DFT results

the reaction CCH2CH2C* → CCH2CHC* + H* on Ir(211) | rev-vdW-DF2 | length of the breaking C-H bond in the transition state 1.42 Å | magnitude of the TS imaginary frequency with the slab atoms held fixed 641 1/cm | net QTAIM charge on the adsorbate in the transition state -0.51 e | zero-point energy correction to the forward activation energy -0.14 eV
bond scission of adsorbed HCHO that gives HCO* and H* on nickel (111) | rev-vdW-DF2 | length of the breaking C-H bond in the transition state 1.55 Å | magnitude of the TS imaginary frequency with the slab atoms held fixed 773 1/cm | net QTAIM charge on the adsorbate in the transition state -0.49 e | zero-point energy correction to the forward activation energy -0.15 eV
CH₃CH₂CH₂CH₂(ads) → CH₃CH₂CH₂CH(ads) + H(ads) on NiAl(110) with mixed Al/Ni termination | rev-vdW-DF2 | length of the breaking C-H bond in the transition state 1.81 Å | magnitude of the TS imaginary frequency with the slab atoms held fixed 680 1/cm | net QTAIM charge on the adsorbate in the transition state -0.92 e | zero-point energy correction to the forward activation energy -0.14 eV
decomposition of adsorbed hexafluoroacetylacetonate to adsorbed CF₃C(O)CC(CF₃)O and adsorbed H on Rh(111), hfac: hexafluoroacetylacetonate | rev-vdW-DF2 | length of the breaking C-H bond in the transition state 1.66 Å | magnitude of the TS imaginary frequency with the slab atoms held fixed 810 1/cm | net QTAIM charge on the adsorbate in the transition state -1.05 e | zero-point energy correction to the forward activation energy -0.17 eV
reaction Ru(C2H5)Cp(CO)2* → Ru(C2H4)Cp(CO)2* + H* on Ru(0001) precovered with 3.8 NH per nm², slab area 1.59 × 10⁻¹⁴ cm² per cell | rev-vdW-DF2 | length of the breaking C-H bond in the transition state 1.57 Å | magnitude of the TS imaginary frequency with the slab atoms held fixed 980 1/cm | net QTAIM charge on the adsorbate in the transition state -1.07 e | zero-point energy correction to the forward activation energy -0.19 eV
reaction Sc(Me-amd)* → Sc(CH3NC(CH3)NCH2)* + H* on Sc/Si-terminated ScSi(010) (axes c < a < b), Me-amd: N,N'-dimethylacetamidinate | rev-vdW-DF2 (remark: the barrier may be too low, as DFT didn't follow the whole path) | length of the breaking C-H bond in the transition state 1.71 Å | magnitude of the TS imaginary frequency with the slab atoms held fixed 650 1/cm | net QTAIM charge on the adsorbate in the transition state -0.62 e | zero-point energy correction to the forward activation energy -0.19 eV
bond scission of adsorbed CCHCHCHCCHO that gives CCCHCHCCHO* and H* on molybdenum (111) | rev-vdW-DF2 | length of the breaking C-H bond in the transition state 1.53 Å | magnitude of the TS imaginary frequency with the slab atoms held fixed 902 1/cm | net QTAIM charge on the adsorbate in the transition state -2.60 e | zero-point energy correction to the forward activation energy -0.13 eV
CH₃N(C)CH₂CH₂N(C)CH₃(ads) → CH₃N(C)CH₂CH₂N(C)CH₂(ads) + H(ads) on CoAl(110) with mixed Al/Co termination | rev-vdW-DF2 | length of the breaking C-H bond in the transition state 1.46 Å | magnitude of the TS imaginary frequency with the slab atoms held fixed 965 1/cm | net QTAIM charge on the adsorbate in the transition state -1.60 e | zero-point energy correction to the forward activation energy -0.16 eV